DFT results

formula, symmetry, case, method, remark, result
zinc-blende ZnS, #216, "Cl dopant on a S site neighboring a Na dopant on a Zn site, charge 0, atom: Cl with 3 Zn at 2.50 Å and 1 Na at 2.55 Å, part of the defect", r2SCAN ΔSCF, "such values missed their lab check, which had only other elements", "Cl 2p core-level binding energy shift relative to substitutional Cl on the S site in charge state +1 -0.39 eV; initial-state term of ΔE_B(Cl 2p) (reference: Cl on the S site, defect charge +1) -0.59 eV; final-state component of the Cl 2p CLS (vs. Cl_S with q = +1) 0.20 eV"
4H-carborundum, #186, "Cl dopant on a C site neighboring a P dopant on a C site, 4H polytype, charge 0, on the C site with 4 Si at 1.88 to 1.90 Å and the C site with 4 Si at 1.89 Å, atom: Cl with 4 Si at 2.18 to 2.70 Å, part of the defect", HSE06 ΔSCF on r2SCAN geometries, "such values missed their lab check, which had only other elements", Cl 2p core-level binding energy shift relative to substitutional Cl on the C site in charge state +3 -2.18 eV
α-Al2O3, R-3c, "Cl on O's site next to Y on Al's site, charge +1, atom: Cl with 3 Al at 2.14 to 2.24 Å, 1 Y at 2.54 Å and 6 O at 2.69 to 2.76 Å, part of the defect", r2SCAN ΔSCF, "such values missed their lab check, which had only other elements", "Cl 2p core-level binding energy shift relative to substitutional Cl on the O site in charge state +1 -0.27 eV; initial-state term of ΔE_B(Cl 2p) (reference: Cl on the O site, defect charge +1) -0.25 eV; final-state component of the Cl 2p CLS (vs. Cl_O with q = +1) -0.02 eV"
monoclinic zirconium oxide, -, "Cl dopant on an O site neighboring a Ga dopant on a Zr site, charge 0, on the O site with 3 Zr at 2.05 to 2.16 Å, atom: Cl with 1 Ga at 2.31 Å, 2 Zr at 2.49 to 2.53 Å and 7 O at 2.70 to 2.97 Å, part of the defect", PBEsol ΔSCF on r2SCAN geometries, "such values missed their lab check, which had only other elements", Cl 2p core-level binding energy shift relative to substitutional Cl on the O site in charge state +1 -0.36 eV